DFT results

We ran HISS on an As dangling bond backed by one each of As, Ga and In, with a SH group added, near the interface of Al2O3 on As-terminated In0.5Ga0.5As(001) (1.3 Å into the In0.5Ga0.5As from interface 2, the lower As-terminated (001) face of In0.5Ga0.5As against Al2O3) (remark: one site in one model; a metastable level in HSE06; a lower structure may be missing; the passivant doesn't stay bonded at the defect; the defect moves or rebonds away from this site; its depth differs with its charge; the same calculation in HSE06 missed its lab check) and found that its (-1/-2) charge transition level above the VBM of In0.5Ga0.5As is 0.70 eV.